{"formula": "amorphous In-Ga-Zn oxide (In:Ga:Zn = 2:1:2)", "case": "Ga atom (bonded to 5 O; 3.66 Å from the defect) at interstitial H (charge -1; as H on metal; nearest metals In at 1.8 Å, In at 2.2 Å, Ga at 2.7 Å, Zn at 2.8 Å and Ga at 2.9 Å)", "xc": "LAK on r2SCAN geometries", "remark": "such values missed their lab check; a learned potential made the glass; usually not the lowest form at this charge", "quadrupole coupling C_Q of ⁷¹Ga [MHz]": 10.1}
{"formula": "amorphous In-Ga-Zn oxide (In:Ga:Zn = 1:4:1)", "case": "Ga atom (bonded to 4 O; 3.98 Å from the defect) at interstitial H (charge -1; as H on metal; nearest metals Zn at 1.6 Å, Ga at 1.8 Å, Ga at 2.4 Å, Ga at 2.8 Å and Ga at 2.9 Å)", "xc": "LAK on r2SCAN geometries", "remark": "such values missed their lab check; a learned potential made the glass; usually not the lowest form at this charge; includes a lasting rearrangement of the glass", "quadrupole coupling C_Q of ⁷¹Ga [MHz]": -6.9}
{"formula": "InGaZnO4 quenched into the amorphous state at 3 K ps⁻¹", "case": "Ga atom (bonded to 4 O; 3.30 Å from the defect) at an O vacancy holding one H (charge +1; as H on metal; the missing O was bonded to 1 In, 1 Ga and 1 Zn; nearest metals Zn at 1.8 Å, In at 2.0 Å, Ga at 2.5 Å, Ga at 3.3 Å and In at 3.7 Å)", "xc": "LAK on r2SCAN geometries", "remark": "such values missed their lab check; a learned potential made the glass", "quadrupole coupling C_Q of ⁷¹Ga [MHz]": 25.3}
{"formula": "amorphous InGaZnO_x (In/Ga/Zn molar ratio 1/1/2)", "case": "Ga atom (bonded to 4 O; 3.58 Å from the defect) at interstitial H (charge -1; as H on metal; nearest metals Zn at 1.6 Å, Zn at 1.9 Å, Ga at 2.5 Å, Zn at 2.6 Å and Ga at 3.0 Å)", "xc": "r²SCAN", "remark": "such values missed their lab check; a learned potential made the glass; usually not the lowest form at this charge", "quadrupole coupling C_Q of ⁷¹Ga [MHz]": -16.5, "field-gradient asymmetry η": 0.87}
{"formula": "amorphous In-Ga oxide (In:Ga = 1:5)", "case": "Ga atom (bonded to 4 O; 2.82 Å from the defect) at an O vacancy with two H 3.9 and 4.1 Å away (charge 0; as two H on metals; the missing O was bonded to 3 Ga; the metals nearest to the vacant site are Ga at 2.1 Å, Ga at 2.1 Å, Ga at 2.8 Å, Ga at 2.9 Å and Ga at 2.9 Å)", "xc": "LAK on r2SCAN geometries", "remark": "such values missed their lab check; a learned potential made the glass; includes a lasting rearrangement of the glass", "quadrupole coupling C_Q of ⁷¹Ga [MHz]": -15.2}
{"formula": "amorphous InGaZnO_x (In/Ga/Zn molar ratio 3/2/1)", "case": "Ga atom (bonded to 4 O at 1.82 to 1.83 Å), melt-quench model no. 5, without defects", "xc": "LAK on r2SCAN geometries", "remark": "such values missed their lab check; a learned potential made the glass", "quadrupole coupling C_Q of ⁷¹Ga [MHz]": 7.8}
{"formula": "amorphous InGaZnO_x (In/Ga/Zn molar ratio 2/1/1)", "case": "Ga atom (bonded to 4 O; 3.97 Å from the defect) at interstitial H (charge +1; as a hydroxyl; nearest metals Ga at 2.3 Å, In at 2.6 Å, In at 2.8 Å, Ga at 3.1 Å and In at 3.2 Å)", "xc": "LAK on r2SCAN geometries", "remark": "such values missed their lab check; a learned potential made the glass; includes a lasting rearrangement of the glass", "quadrupole coupling C_Q of ⁷¹Ga [MHz]": 21.7}
{"formula": "amorphous Ga-Zn oxide (Ga:Zn = 1:1)", "case": "Ga atom (bonded to 5 O at 1.83 to 2.19 Å), defect-free, quenched sample 4", "xc": "r2SCAN with semicore states", "remark": "such values missed their lab check; a learned potential made the glass", "quadrupole coupling C_Q of ⁷¹Ga [MHz]": -18.7}
{"formula": "a-Ga-Zn-O (cation ratio Ga:Zn = 2:1)", "case": "Ga atom (bonded to 4 O at 1.83 to 1.87 Å), melt-quench model no. 7, without defects", "xc": "r2SCAN with semicore states", "remark": "such values missed their lab check; a learned potential made the glass", "quadrupole coupling C_Q of ⁷¹Ga [MHz]": -14.0}
{"formula": "a-Ga-Zn-O (cation ratio Ga:Zn = 5:1)", "case": "Ga atom (bonded to 4 O at 1.82 to 1.92 Å), melt-quench model no. 7, without defects", "xc": "LAK on r2SCAN geometries", "remark": "such values missed their lab check; a learned potential made the glass", "quadrupole coupling C_Q of ⁷¹Ga [MHz]": 18.3}
{"formula": "amorphous InGaZnO_x (In/Ga/Zn molar ratio 3/1/1)", "case": "Ga atom (bonded to 4 O; 3.60 Å from the defect) at an O vacancy with one H 2.7 Å away (charge -1; as H on metal; the missing O was bonded to 2 In and 1 Ga; the metals nearest to the vacant site are In at 1.5 Å, Ga at 1.7 Å, In at 2.9 Å, Zn at 3.2 Å and In at 3.3 Å)", "xc": "r²SCAN", "remark": "such values missed their lab check; a learned potential made the glass; metals trap two of the electrons, and in HSE06 such forms are almost never as stable as charge +1; includes a lasting rearrangement of the glass", "quadrupole coupling C_Q of ⁷¹Ga [MHz]": -16.0, "field-gradient asymmetry η": 0.38}
{"formula": "a-Ga-Zn-O (cation ratio Ga:Zn = 1:2)", "case": "Ga atom (with a share of the trapped electrons; neighbours O at 1.94, 1.94 and 2.02 Å; nearest metal Zn at 2.43 Å; 1.6 Å from the defect) at an O vacancy holding one H (charge -1; as H on metal; the missing O was bonded to 1 Ga and 2 Zn; nearest metals Zn at 1.5 Å, Ga at 1.6 Å, Zn at 1.9 Å, Ga at 3.2 Å and Zn at 3.2 Å)", "xc": "r²SCAN", "remark": "such values missed their lab check; a learned potential made the glass; metals trap two of the electrons, and in HSE06 such forms are almost never as stable as charge +1", "quadrupole coupling C_Q of ⁷¹Ga [MHz]": -28.3, "field-gradient asymmetry η": 0.79}
{"formula": "amorphous InGaZnO_x (In/Ga/Zn molar ratio 1/3/2)", "case": "Ga atom (bonded to 4 O; 3.49 Å from the defect) at an O vacancy holding one H (charge -1; as H on metal; the missing O was bonded to 2 Ga and 1 Zn; nearest metals Ga at 1.5 Å, Ga at 1.7 Å, Zn at 2.3 Å, Ga at 3.2 Å and Ga at 3.3 Å)", "xc": "HSE06 on r2SCAN geometries", "remark": "such values missed their lab check; a learned potential made the glass; metals trap two of the electrons, and in HSE06 such forms are almost never as stable as charge +1", "quadrupole coupling C_Q of ⁷¹Ga [MHz]": -16.8}
{"formula": "a-In-Ga-O (cation ratio In:Ga = 1:2)", "case": "Ga atom (neighbours O at 1.83, 1.98, 2.10 and 2.21 Å; H at 1.56 Å; nearest metal Ga at 2.95 Å; 1.56 Å from the defect) at an O vacancy holding two H (charge 0; as two H on metals; the missing O was bonded to 3 Ga; nearest metals Ga at 1.9 Å, Ga at 2.3 Å, Ga at 2.4 Å, Ga at 2.9 Å and Ga at 3.0 Å)", "xc": "r²SCAN", "remark": "such values missed their lab check; a learned potential made the glass", "quadrupole coupling C_Q of ⁷¹Ga [MHz]": -42.5, "field-gradient asymmetry η": 0.24}
{"formula": "amorphous InGaZnO_x (In/Ga/Zn molar ratio 1/2/1)", "case": "Ga atom (bonded to 4 O; to 5 O without the defect; 2.36 Å from the defect) at interstitial H (charge -1; as a hydroxyl; nearest metals Ga at 2.4 Å, Ga at 2.4 Å, In at 2.8 Å, Ga at 2.9 Å and Ga at 3.0 Å)", "xc": "LAK on r2SCAN geometries", "remark": "such values missed their lab check; a learned potential made the glass; it may ionize in a larger cell; metals trap two of the electrons, and in HSE06 such forms are almost never as stable as charge +1; includes a lasting rearrangement of the glass", "quadrupole coupling C_Q of ⁷¹Ga [MHz]": 10.3}
{"formula": "amorphous InGaZnO_x (In/Ga/Zn molar ratio 2/3/1)", "case": "Ga atom (bonded to 4 O at 1.80 to 1.85 Å), melt-quench model no. 4, without defects", "xc": "r2SCAN with semicore states", "remark": "such values missed their lab check; a learned potential made the glass", "quadrupole coupling C_Q of ⁷¹Ga [MHz]": -10.9}
{"formula": "amorphous InGaZnO_x (In/Ga/Zn molar ratio 2/1/3)", "case": "Ga atom (bonded to 4 O; 2.77 Å from the defect) at interstitial H (charge +1; as a hydroxyl; nearest metals Zn at 2.3 Å, Zn at 2.5 Å, Zn at 2.5 Å, Zn at 2.6 Å and Ga at 2.8 Å)", "xc": "r²SCAN", "remark": "such values missed their lab check; a learned potential made the glass", "quadrupole coupling C_Q of ⁷¹Ga [MHz]": 16.6, "field-gradient asymmetry η": 0.63}
{"formula": "amorphous-phase Ga2O3", "case": "Ga atom (bonded to 4 O; 3.95 Å from the defect) at interstitial H (charge -1; as H on metal; nearest metals Ga at 1.6 Å, Ga at 2.3 Å, Ga at 3.0 Å, Ga at 3.1 Å and Ga at 3.2 Å)", "xc": "r²SCAN", "remark": "such values missed their lab check; a learned potential made the glass; usually not the lowest form at this charge", "quadrupole coupling C_Q of ⁷¹Ga [MHz]": -19.7, "field-gradient asymmetry η": 0.83}
{"formula": "a-In-Ga-O (cation ratio In:Ga = 1:1)", "case": "Ga atom (neighbours O at 1.84, 1.88 and 1.90 Å; H at 1.54 Å; nearest metal In at 3.02 Å; 1.54 Å from the defect) at an O vacancy with one H 3.7 Å away (charge -1; as H on metal; the missing O was bonded to 1 In and 2 Ga; the metals nearest to the vacant site are In at 1.5 Å, In at 2.0 Å, In at 2.4 Å, In at 3.3 Å and Ga at 3.3 Å)", "xc": "HSE06 on r2SCAN geometries", "remark": "such values missed their lab check; a learned potential made the glass; it may ionize in a larger cell; metals trap two of the electrons, and in HSE06 such forms are almost never as stable as charge +1", "quadrupole coupling C_Q of ⁷¹Ga [MHz]": -32.7, "field-gradient asymmetry η": 0.10}